Crystal & Space group & Functional & Result \\
\hline
tetragonal VCo$_{4}$Ga$_{5}$ & P4/mmm & DFT (r2SCAN) & logarithmic volume derivative of the magnetic moment 3.34; inverse volume compressibility 156 GPa \\
trigonal K$_{3}$Mg$_{2}$SnCl$_{9}$ & P$\bar{3}$m1 & r2SCAN+rVV10 & E$_{hull}$ 65 meV/atom; crystal binding energy relative to isolated atoms 3.46 eV per atom; D$_{calc}$ 2.47 g/cm^3; spin-orbit-corrected formation energy per atom -2.018 eV per atom \\